DFT results

| Crystal | Functional | Remark | Formation energy [eV/atom] |
|---|---|---|---|
| a-Ge₀.₁₈Si₀.₁As₀.₀₉Te₀.₅₁₇Se₀.₁₁₃ | r2SCAN+D3 | a learned potential made the glass | 0.000977 |
| a-SiAlYTaOxNy (Si:Al:Y:Ta = 39:30:19:12, O:N = 80:20) | r²SCAN | a learned potential made the glass | -2.725 |
| a-Ge₀.₁₁As₀.₄₂Se₀.₄₇ | r2SCAN+D3 | a learned potential made the glass | -0.0408 |
| amorphous Si65Y35 oxynitride with 27% N | r²SCAN | a learned potential made the glass | -2.673 |
| a-Ge₀.₃₁Sb₀.₁₁Te₀.₁₅₁Se₀.₄₂₉ | r2SCAN+D3 | a learned potential made the glass | -0.119 |
| a-La₀.₄₇Si₀.₄₇Ta₀.₀₆O₁.₇₉₅ | r²SCAN | a learned potential made the glass | -3.332 |
| a-Si₀.₀₇As₀.₂Se₀.₅₈₄S₀.₁₄₆ | r2SCAN+D3 | a learned potential made the glass | -0.0971 |
| a-Si₀.₆La₀.₄O₁.₈ | r²SCAN | a learned potential made the glass | -3.267 |
| a-Ge₀.₀₇As₀.₂₇Te₀.₅₄₁Se₀.₁₁₉ | r2SCAN+D3 | a learned potential made the glass | 0.0679 |
| a-Ge₀.₂₄Si₀.₁₂Se₀.₆₄ | r2SCAN+D3 | a learned potential made the glass | -0.268 |
| a-Ga₀.₀₆As₀.₁₅Se₀.₇₉ | r2SCAN+D3 | a learned potential made the glass | -0.0487 |
| a-Ge₀.₀₆Sb₀.₂₄Te₀.₇ | r2SCAN+D3 | a learned potential made the glass | 0.0198 |
| a-Ge₀.₂₇Sb₀.₂₅Te₀.₄₈ | r2SCAN+D3 | a learned potential made the glass | 0.0356 |
| amorphous germanium-arsenic-selenium (37 at.% Ge, 17 at.% As and 46 at.% Se) | r2SCAN+D3 | a learned potential made the glass | -0.0869 |
| a-Ga₀.₀₉Ge₀.₃₈Te₀.₁₉₆Se₀.₃₃₄ | r2SCAN+D3 | a learned potential made the glass | -0.146 |
| a-Ga₀.₀₅Si₀.₁₅Se₀.₈ | r2SCAN+D3 | a learned potential made the glass | -0.206 |
| a-Si₀.₇₄Mg₀.₂₆O₁.₇₄ | r²SCAN | a learned potential made the glass | -2.893 |
| a-Ge₀.₃₉Si₀.₁Se₀.₁₉₄S₀.₃₁₆ | r2SCAN+D3 | a learned potential made the glass | -0.236 |
| amorphous As24Ga12Ge11.5Te29.9S22.6 | r2SCAN+D3 | a learned potential made the glass | -0.149 |
| a-Ga₀.₁₁Si₀.₁₁₅As₀.₂₄Se₀.₅₃₅ | r2SCAN+D3 | a learned potential made the glass | -0.274 |
| a-Si₀.₅₈Mg₀.₃₃Ta₀.₀₉O₁.₇₁₅ | r²SCAN | a learned potential made the glass | -2.909 |